Calculated properties

the reaction HCOOH* → HCO* + OH* on Ru(0001) precovered with 3.1 Me-amd per nm² (1.59 nm² cell, Me-amd: N,N'-dimethylacetamidinate) was studied in harmonic transition-state theory on rev-vdW-DF2 (remark: this method missed its lab check on clean surfaces' barriers), where its log10(kf/s⁻¹) at 200 °C equals 6.6, its log10(kf/s⁻¹) at 300 °C equals 7.4 and its log10(kf/s⁻¹) at 400 °C equals 8.0. the dissociation step *(CH3)2NNH2 → *N(CH3)2 + *NH2 on I/Mo(110) with 5.3 I atoms per nm² already on the surface (1.12 nm² of surface per periodic cell) was studied in harmonic transition-state theory on RPBE//rev-vdW-DF2 (remark: the barrier may be too high, as the path starts above the reactants' lowest state; the layer rearranges into a higher form than its reference, and a lower one may exist; may be too fast, as any rise to the separated fragments isn't counted; the reactant is unbound in this method, so this means little), where its log10(kf/s⁻¹) at 200 °C equals -0.3, its log10(kf/s⁻¹) at 300 °C equals 1.9 and its log10(kf/s⁻¹) at 400 °C equals 3.4. Within harmonic transition-state theory on r2SCAN+rVV10//rev-vdW-DF2, the reaction CCHCHCHC* → CHCHC* + CHC* on Ir(100) (remark: the same calculation in rev-vdW-DF2 missed its lab check on barriers) is found to have a log10(kf/s⁻¹) at 200 °C of 0.6, a log10(kf/s⁻¹) at 300 °C of 2.8, a log10(kf/s⁻¹) at 400 °C of 4.4 and a log10 of the reverse rate coefficient in s⁻¹ per surface site at 300 °C, for unit coverages of the reacting species of 1.1. Within harmonic transition-state theory on RPBE//rev-vdW-DF2, the reaction Rh(acac)(cod)* → Rh(cyclo[CH2CH2CHCHCH2CHCHCH])(acac)* + H* on Rh(111) precovered with 7.6 O per nm² (1.57 nm² cell, acac: acetylacetonate, cod: 1,5-cyclooctadiene) (remark: the layer rearranges into a higher form than its reference, and a lower one may exist; the layer has a lower arrangement that the search missed; the search may have missed a lower arrangement of the layer; may be too fast, as any rise to the separated fragments isn't counted; the reactant is unbound in this method, so this means little) is found to have a log10(kf/s⁻¹) at 200 °C of -11.4, a log10(kf/s⁻¹) at 300 °C of -7.2 and a log10(kf/s⁻¹) at 400 °C of -4.2.